Calculated properties

DFT-LDA run on MoSeTe (P-6m2) finished: calculated max. energy gap near EF = 0.571 eV, calculated gap between the highest occupied and lowest unoccupied levels = 0.571 eV
DFT-LDA run on ordered GaTe₀.₅Se₀.₅ (P3m1), atomically thin sheet, 3-layer (remark: doubtful) finished: VBM depth below vacuum = 5.41 eV
r2SCAN meta-GGA run on ordered In₀.₅Sc₀.₅N (Cm), neutral Sc vacancy (VSc) (site 2 of 3), 36-atom supercell, referenced to the pure elements finished: energy of formation = 10.38 eV
DFT (PBEsol) run on TiMo3C2N2 (P-3m1), S substituting for C, 1 in 8 finished: mean density of states in a window of roughly ±0.4 eV centred on EF = 0.353 states/eV per atom
DFT-LDA run on (110)-oriented zincblende aluminium phosphide surface, t_film = 9.7 Å (remark: doubtful: it includes the strain energy of another functional's geometry) finished: γ_surf = 1.08 J/m2
DFT (PBE) run on elemental iron (Fe) (Fm3̄m), (111) surface, t_film = 11.8 Å (remark: doubtful) finished: γ_surf = 2.74 J/m2 [experiment: Fe (phase not stated): mean surface energy = 1.95 J/m² (crystal-vapour)]
DFT (PBEsol) run on Fe2SeTe (P-6m2) finished: formation energy from the elements = -0.03 eV atom⁻¹
DFT (PBE) run on Sr2MnO4 (I4/mmm) (remark: not the ground state) finished: magnetic moment per atom = 0.43 μB per atom
SevenNet-l3i5 (machine-learned potential) run on ordered Mg₀.₂₅Zn₀.₇₅F₂ (Immm) finished: average volume per atom = 12.0 Å^3/atom
DFT (PBEsol) run on niobium metal (Nb) (Im3̄m), (111) surface, t_film = 17.9 Å finished: γ_surf = 2.67 J/m2 [experiment: Nb (Im-3m): mean surface energy = 2.21 J/m² (at melting point, in vacuum, zero creep)]
r2SCAN meta-GGA run on (010)-oriented CHf₂N₂Ti surface (Imm2), t_film = 9.0 Å finished: γ_surf = 1.62 J/m2
PBE+D3(BJ) run on ordered W₀.₅Mo₀.₅S₂ (Pm), atomically thin sheet, number of layers: 1 finished: average nearest-neighbor distance ⟨dNN⟩ = 2.405 Å, vertical distance between the top and bottom atoms = 3.145 Å, a-axis length = 3.156 Å, length of lattice vector b = 5.467 Å